Formula & Symmetry & Case & Theory & Remark & Result & lab value \\
\hline
YNi₄Si & Cmmm & - & GAM & - & calculated band gap E_g 0.0 eV & - \\
K₃Y₂LuTe₆ & C2/m & - & DFT-PBEsol & - & formation energy from the elements -1.4 eV per atom & - \\
ZnGeN2 & R-3m & -1% biaxial strain in the (10-10) plane & mBJ & - & calculated E_g (direct) 2.486 eV & unstrained ZnGeN2 (orthorhombic, Pna21): band gap 3.3 eV (direct) \\
LiNbOsPb & F4̄3m & - & MACE-MPA-0+D3(BJ) (machine-learned potential) & - & volume 16 Å^3/atom & - \\
FrCsTiCl₆ & F4̄3m & - & DFT-PBEsol & - & orientationally averaged electronic relative permittivity ε_r,∞ 3.310; zero-frequency electronic refractive index (directional average) 1.819; signed birefringence (n_ε − n_ω) 0.000 & - \\
BaIn₂Se₂Te₂ & Cccm & - & vdW-DF3-opt1 & - & volume 34 Å^3/atom & - \\
ordered Ga₀.₅Al₀.₅N & R3m & - & CHGNet 0.3.0 (machine-learned potential) & - & volume 11 Å^3/atom & - \\
TiW₂Ir & P4₂/mmc & - & DFT-HSE06 & doubtful: it includes the strain energy of another functional's geometry & formation energy from the elements -0.3 eV per atom & - \\